| crystal | space group | system | method | remark | result |
|---|---|---|---|---|---|
| amorphous HfO2 with 6.7 OH groups/nm² | - | Hf atom (bonded to 3 N and 5 C, and to O of the surface) of intact adsorbed HfCp(NMe2)3, areal coverage of 0.84 per square nanometer | r²SCAN ΔSCF on r²SCAN+rVV10 geometries | not checked against measurements; one small patch, and a learned potential made the glass; at best metastable, as a reacted form is lower; a bond of the surface opens; less sure for a transition metal in a compound | Hf 4f7/2 core-level shift relative to Hf bonded to 3 N and 5 C in gas-phase HfCp(NMe2)3 0.17 eV; initial-state part of the Hf 4f7/2 shift (relative to Hf bonded to 3 N and 5 C in gaseous HfCp(NMe2)3) 0.99 eV; final-state (screening) part of the Hf 4f7/2 shift (relative to Hf bonded to 3 N and 5 C in gaseous HfCp(NMe2)3) -0.82 eV |
| ion-pair production in the gas phase (e + Fe(C2H4)(CO)3 → C2H4⁺ + Fe(CO)3⁻ + e) | - | - | PBE0-D3(BJ)//ωB97X-D3(BJ) | not checked against measurements; a ground state's spin is unsure | 0 K thermochemical threshold energy 9.81 eV |
| BaF2 (111) surface | - | reaction Ba* + 2 F* + 2 Sn(acac)2(g) → Ba vacancy + Ba(acac)2(g) + 2 SnF(acac)(g) at a top Ba atom (originally bonded to 7 F), simulation cell with a 1.48 nm² cross-section parallel to the surface | ωB97M-V//r²SCAN+rVV10 | r2SCAN+rVV10 missed its lab check on which materials etch | total reaction energy per atom removed 5.20 eV |
| zincblende Si0.5Ge0.5 | F-43m, cubic | W_i, ordered compound, not a random alloy, M_tot(q = +1) = 1 μB, M_tot(q = 0) = 0 μB | hybrid DFT (HSE06) | from an extrapolated curve; such barriers missed their lab check, and real ones can be far lower | classical barrier for hole capture at charge state 0 (configuration-coordinate diagram) 0.14 eV |